First-principles data

Calculations on Hg₃OCl₂ (space group P1̄) with r2SCAN+rVV10 yield an energy above the hull (EAH) of 65 meV/atom, a crystal binding energy relative to isolated atoms of 1.86 eV/atom, a theoretical density of 7.50 g/cm3 and a formation energy E_f calculated with spin–orbit coupling (SOC) of -0.579 eV/atom.